a bilayer of WSiGeN4 (N-Ge-N-W-N-Si-N from the bottom) on MoSi2N4 sliding from AbBcBbA BcCaCcB to AbBcBbA CaAbAaC stacking, sites lettered from the bottom, anions in capitals, strained to a common lattice / DFT (LDA) (remark: not checked against measurements) / unit cell length a: 2.905 Å / change in electrostatic potential difference across the slab (vacuum above minus vacuum below): -233.3 mV / 2D ferroelectric polarization (half the magnitude of the out-of-plane dipole change per area on switching): 1.033 pC/m / sliding barrier (out of AbBcBbA BcCaCcB stacking): 13.64 meV per unit cell / sliding barrier per area (out of AbBcBbA BcCaCcB stacking): 1.867 meV/Å² / sliding barrier (out of AbBcBbA CaAbAaC stacking): 8.20 meV per unit cell
bilayer of MoSSe (S-Mo-Se from the bottom) on MoSSe (Se-Mo-S from the bottom) sliding from AbA BcB to AbA CaC stacking, with +2% biaxial strain applied, stacking notation starts at the bottom, capitals mark anions / r2SCAN+rVV10 (remark: not checked against measurements) / lattice constant (fixed at the monolayer value under this strain): 3.300 Å / magnitude of the electrostatic potential step across a lone MoSSe layer on this lattice: 0.723 V / change in electrostatic potential difference across the slab (vacuum above minus vacuum below): 140.0 mV / 2D ferroelectric polarization (half the magnitude of the out-of-plane dipole change per area on switching): 0.620 pC/m / interlayer binding energy: 21.21 meV/Å^2 / barrier to relative in-plane translation of the layers: 17.08 meV per unit cell
bilayer of BiTeI (I-Bi-Te from the bottom) on BiTeI (Te-Bi-I from the bottom) sliding from AbC AcB to AbC BaC stacking, stacking written from the bottom layer up, anion sites capitalized / optB86b-vdW (remark: not checked against measurements) / in-plane lattice parameter a constrained to the monolayer value: 4.341 Å / change in electrostatic potential difference across the slab (vacuum above minus vacuum below): -11.4 mV / 2D ferroelectric polarization (half the magnitude of the out-of-plane dipole change per area on switching): 0.051 pC/m / 2D elastic stiffness constant C11 of the monolayer: 28.8 N/m / 2D elastic stiffness constant C12 of the monolayer: 8.2 N/m
antiparallel bilayer of H-WTe2 on PtS2 sliding from AbC AcA to AbC BaB stacking, stacking order: bottom → top, anions: uppercase, in-plane lattices: strained to match / rev-vdW-DF2 (remark: not checked against measurements) / unit cell length a: 3.539 Å / change in electrostatic potential difference across the slab (vacuum above minus vacuum below): -200.8 mV / 2D ferroelectric polarization (half the magnitude of the out-of-plane dipole change per area on switching): 0.889 pC/m
a bilayer of GaSe-type Ga2SSe (Se-Ga-Ga-S from the bottom) on GaSe sliding from AbbA BaaB to AbbA CbbC stacking, sites lettered from the bottom, anions in capitals, strained to a common lattice / optB86b-vdW (remark: not checked against measurements) / unit cell length a: 3.727 Å / change in electrostatic potential difference across the slab (vacuum above minus vacuum below): 0.7 mV / 2D ferroelectric polarization (half the magnitude of the out-of-plane dipole change per area on switching): 0.003 pC/m
bilayer of MoSiGeN4 (N-Ge-N-Mo-N-Si-N from the bottom) on MoSiGeN4 (N-Si-N-Mo-N-Ge-N from the bottom) sliding from AbBcBbA BcCaCcB to AbBcBbA CaAbAaC stacking, stacking written from the bottom layer up, anion sites capitalized / rev-vdW-DF2 (remark: not checked against measurements) / in-plane lattice parameter a constrained to the monolayer value: 2.955 Å / change in electrostatic potential difference across the slab (vacuum above minus vacuum below): -160.7 mV / 2D ferroelectric polarization (half the magnitude of the out-of-plane dipole change per area on switching): 0.712 pC/m / interlayer shear strength: 468 MPa / 2D elastic stiffness constant C11 of the monolayer: 487.8 N/m / 2D elastic stiffness constant C12 of the monolayer: 145.2 N/m
3-layer stack of α-In2Se3-type In2S3 (fourfold side down) in AbBcA BcCaB CaAbC stacking, stacking written from the bottom layer up, anion sites capitalized / DFT (LDA) (remark: not checked against measurements) / in-plane lattice parameter a constrained to the monolayer value: 3.824 Å
bilayer of GaSe-type Ga2SSe (S-Ga-Ga-Se from the bottom) sliding from AbbA BccB to AbbA CaaC stacking, stacking written from the bottom layer up, anion sites capitalized / optB86b-vdW (remark: not checked against measurements) / in-plane lattice parameter a constrained to the monolayer value: 3.684 Å / change in electrostatic potential difference across the slab (vacuum above minus vacuum below): 34.2 mV / 2D ferroelectric polarization (half the magnitude of the out-of-plane dipole change per area on switching): 0.151 pC/m
a bilayer of α-In2Se3-type In2Te3 (fourfold side down) sliding from AbBcA BcCaB to AbBcA CaAbC stacking, sites lettered from the bottom, anions in capitals / DFT (LDA) (remark: not checked against measurements; a layer's own planes slip at some shifts, so it may keep its form only by symmetry) / in-plane lattice parameter a constrained to the monolayer value: 4.264 Å
SnSSe on ZrS2 with the Se plane at the interface (Se-Sn-S upward), sliding from AbC AcB to AbC BaC stacking, stacking order: bottom → top, anions: uppercase, in-plane lattices: strained to match / DFT (LDA) (remark: not checked against measurements) / unit cell length a: 3.650 Å / change in electrostatic potential difference across the slab (vacuum above minus vacuum below): -87.4 mV / 2D ferroelectric polarization (half the magnitude of the out-of-plane dipole change per area on switching): 0.387 pC/m / sliding barrier out of AbC AcB stacking: 27.60 meV per unit cell / areal energy barrier to sliding, leaving the AbC AcB stacking configuration: 2.392 meV/Å^2 / sliding barrier out of AbC BaC stacking: 2.91 meV per unit cell
3-layer stack of α-In2Se3-type Ga2Se3 (fourfold side up) in AcBbA BaCcB CbAaC stacking, stacking written from the bottom layer up, anion sites capitalized / r2SCAN+rVV10 / in-plane lattice parameter a constrained to the monolayer value: 3.776 Å
1L CuInP2Se6 (CuInP2S6 prototype), at -4% biaxial strain, relaxed from a polar start, dipole pointing down / DFT (LDA) (remark: not checked against measurements; it has no polar well) / unit cell length a: 6.051 Å / thickness t between the top and bottom planes of atoms: 3.46 Å / vacuum-to-vacuum electrostatic potential step (top minus bottom): 0.000 V / mean in-plane 2D stress σ, tension positive: -3.41 N/m